Computed values

B1 MgO (+1.2% isotropic strain within the (001) plane) was studied in PBE0@PBE, where its calculated band gap equals 6.7 eV. As measured, unstrained MgO (Fm-3m) has a band gap of 7.7 eV (direct, optical). Within HSE06@PBE, sinoite (Si2N2O) (-1.2% isotropic strain within the (010) plane) is found to have a calculated band gap of 6.7 eV.